DFT results

Q: What does PBEsol + Landauer transport give for the CsCl-type NiAl(110) / 4 atomic planes of Mo2N (fcc metal with ordered N in half of its octahedral holes)(001) / CsCl-type NiAl(110) junction (listed from the bottom up, matched at 3:2:3 surface cells, strained by up to 3.2%, each crystal's close-packed rows turned from the last one's by 11° then 11°) (remark: the same calculation in r2SCAN missed its lab check on sharp joins of pure metals; an idealized interface)?
A: The specific resistance is 3.04 fΩ m², the mean electron reflection probability is 75.7 % and the Landauer conductance per area is 0.2491 ×10¹⁵ S/m².

Q: What does rev-vdW-DF2 give for AlF/NiAl(110) with mixed Al/Ni termination?
A: The shortest bond from adsorbate Al to surface Ni is 2.35 Å, the shortest bond from adsorbate Al to surface Al is 2.79 Å and the Al-F bond length within the adsorbate is 1.66 Å.

Task: estimate the r2SCAN+rVV10 result for initially bare GaN(10-10), after replacing 3.0 N per nm² by 3 Cl each (0.99 nm² cell) (remark: a rebuilt layer, which a real surface needn't reach; from a provisional projection).
Answer: mean Cl-Ga ICOHP (added Cl bonded to 2 Ga) -4.63 eV and mean Cl-Ga bond order ICOBI (added Cl bonded to 2 Ga) 0.57

Q: What does DFT-PBEsol give for O diffusion in bulk fcc Cu (remark: the same calculation in r2SCAN missed its lab check)?
A: The activation energy including any defect formation is 0.57 eV.

Q: What does rev-vdW-DF2//r2SCAN+rVV10 give for the reaction O-H* + Ru(EtCp)(dmpd) → O-Ru(EtCp)* + Hdmpd (Ru(EtCp)(dmpd) = (2,4-dimethylpentadienyl)(ethylcyclopentadienyl)ruthenium) at a full inhibitor layer of bis(dimethylamino)dimethylsilane (bound by SiMe2(NMe2)2 + H* → SiC4H12N* + C2H7N; 2.1 per nm²) on amorphous SiO₂ with 4.1 OH/nm² (1.45 nm² cell) (remark: not checked against measurements; one patch of a glass that a learned potential made; the slab has a lower form)?
A: The transition-state energy (relative to the separated reactants) is 0.56 eV, the activation barrier (from the adsorbed state) is 1.33 eV, the shift of the transition-state energy by the inhibitor (inhibited less uninhibited surface, each at its best site) is 1.07 eV, the reaction energy (from the separated reactants to the adsorbed products) is 0.41 eV and the reaction energy (from the separated reactants to the separated products) is 1.80 eV.

Q: What does PBEsol on HSE06 geometries give for interstitial H (charge -1; 0.7 Å into the amorphous SiO2 from the interface at the C face (000-1) of 4H-SiC; nearest its centre are H at 0.0 Å, O at 1.0 Å and C at 1.6 Å) in a stack of nitrided SiO2 on the polar faces of 4H-SiC (remark: atoms' shifts narrowly missed their lab check; one small model of the interface; the H stays a proton, with its electrons on the stack's own atoms)?
A: The initial-state O 1s binding-energy shift caused by the defect (one atom 1.0 Å from the defect's centre) is -2.18 eV, the initial-state C 1s binding-energy shift caused by the defect (one atom 1.6 Å from the defect's centre) is -3.48 eV, the initial-state Si 2p binding-energy shift caused by the defect (one atom 2.3 Å from the defect's centre) is -1.29 eV, the initial-state Si 2p binding-energy shift caused by the defect (one atom 2.5 Å from the defect's centre) is -0.61 eV, the initial-state Si 2p binding-energy shift caused by the defect (one atom 2.8 Å from the defect's centre) is -0.84 eV and the initial-state O 1s binding-energy shift caused by the defect (one atom 2.8 Å from the defect's centre) is -0.54 eV.

Q: What does ωB97M-V//ωB97X-D3(BJ) give for gaseous TiCl3(NEtMe) (name: trichloro(ethylmethylamido)titanium)?
A: The Ti 3d share of the extra electron's orbital in the relaxed anion is 80 %, the Cl 3p share of the extra electron's orbital in the relaxed anion is 12 %, the share of the extra electron's orbital in the relaxed anion that lies outside the free atoms' occupied shells is 8 % and the root-mean-square radius of the extra electron's orbital in the relaxed anion is 1.3 Å.

Task: estimate the DD-RSH-CAM result for platinum in an interstitial position (Ptᵢ) in bixbyite Y₂O₃ (remark: a lower state may be missing; spin-orbit coupling matters here, and is left out; less sure for a partly filled d or f shell; the host's gap may be too wide; this method missed its lab check).
Answer: transition level above valence band (+4/+2) 2.51 eV, transition level below conduction band (+4/+2) 4.57 eV, transition level above valence band (+2/0) 3.42 eV, transition level below conduction band (+2/0) 3.66 eV, transition level above valence band (0/-2) 5.12 eV and transition level below conduction band (0/-2) 1.96 eV

Task: estimate the r2SCAN+rVV10 result for wurtzite GaN with Y on 8.33% of the cation sites ((0001) film at -3% biaxial strain, one quasi-random Ga44Y4N48 cell).
Answer: mean Bader charge of Ga 1.66 e, mean Bader charge of Y 1.98 e and mean Bader charge of N -1.69 e

Task: estimate the DFT (r2SCAN) result for an O atom (bonded to 1 In, 1 Ga and 1 Zn; 3.26 Å from the defect) at interstitial H (charge -1; as H on metal; nearest metals Zn at 1.8 Å, Zn at 2.0 Å, Ga at 2.0 Å, Ga at 2.8 Å and Zn at 3.1 Å) in amorphous InGaZnO₄ cooled from the melt at 3 K/ps (remark: not checked against measurements; a learned potential made the glass; usually not the lowest form at this charge; without the cell's charged background, about 0.2 eV higher per unit of positive charge; with the core hole its sign may differ).
Answer: initial-state O 1s binding-energy shift (relative to its element's mean in the defect-free film) 0.05 eV and initial-state O 1s binding-energy shift (relative to the same atom without the defect) -0.01 eV

Task: estimate the HSE06 on r2SCAN+rVV10 geometries result for monoclinic HfO₂, space group P21/c, doped with indium (6.25% of cation sites) and containing 1.56% compensating oxygen vacancies (stress-free, one quasi-random Hf30In2O63 cell) (remark: not checked against measurements).
Answer: highest filled level relative to the polar Pca21 phase's (aligned at the anions) 0.04 eV and lowest empty level relative to the polar Pca21 phase's (aligned at the anions) -0.09 eV

Q: What does transition-state theory on rev-vdW-DF2//r2SCAN+rVV10 give for dichlorobis(cyclopentadienyl)hafnium adsorbed on a full inhibitor layer of acetylacetone (enol) (bound by Hacac → C5H7O2* + ½ H2; 2.7 per nm²), less one molecule per cell, on bare W(110) (1.48 nm² cell) (remark: not checked against measurements; with estimated vibrations)?
A: The Arrhenius activation energy of molecular desorption (250 °C) is 1.74 eV, the log10 of the rate constant of molecular desorption in s⁻¹ (150 °C) is -2.0, the log10 of the rate constant of molecular desorption in s⁻¹ (250 °C) is 2.0 and the log10 of the rate constant of molecular desorption in s⁻¹ (350 °C) is 4.6.

Q: What does binary-encounter-Bethe (BEB) theory on Hartree-Fock orbitals with an ωB97M-V threshold give for gaseous LuI3 (name: lutetium triiodide) (remark: not checked against measurements; Hartree-Fock's electronic state may differ from DFT's)?
A: The total electron-impact ionization cross section at 10 eV is 0.0754 Å², the total electron-impact ionization cross section at 12 eV is 1.78 Å², the total electron-impact ionization cross section at 15 eV is 5.79 Å², the total electron-impact ionization cross section at 20 eV is 10.7 Å², the total electron-impact ionization cross section at 30 eV is 15.9 Å² and the total electron-impact ionization cross section at 50 eV is 18.7 Å².

Q: What does HSE06-D3(BJ)//r2SCAN+rVV10 give for the reaction O-[C5H13O2Si]* + Ru(EtCp)2 → O-Ru(EtCp)* + [C5H13O2Si]EtCp* (Ru(EtCp)2 = bis(ethylcyclopentadienyl)ruthenium) at a full inhibitor layer of trimethoxy(propyl)silane (bound by Si(nPr)(OMe)3 + H* → SiC5H13O2* + CH4O; 2.5 per nm²), less one molecule per cell, on amorphous HfO₂ with 6.7 OH/nm² (1.19 nm² cell) (remark: not checked against measurements; from a constrained structure, not a true saddle; one patch of a glass that a learned potential made)?
A: The transition-state energy (relative to the separated reactants) is 5.01 eV and the activation barrier (from the adsorbed state) is 6.13 eV.

Task: estimate the r2SCAN+rVV10 result for HfCl4 adsorbed on a full inhibitor layer of acetic acid (bound by AcOH → C2H3O2* + ½ H2; 5.6 per nm²) on bare TiN(100) (1.78 nm² cell).
Answer: shortest distance from the molecule's Cl to an inhibitor's H 2.74 Å, height of the precursor's Hf above the undisturbed layer's top heavy atom 2.3 Å and net Bader charge of the adsorbed molecule 0.01 e

Task: estimate the PBE0-D3(BJ)/SMD//B3LYP-D4 with no outer waters and a literature proton hydration energy result for the aqueous speciation reaction [Bi(OH)₃] + H₂O = [Bi(OH)₄]^- + H^+ (remark: the same calculation in ωB97M-V/SMD missed its lab check; the method's mean absolute error on like measurements is 4.1 log units).
Answer: pKa at 25 °C 18.7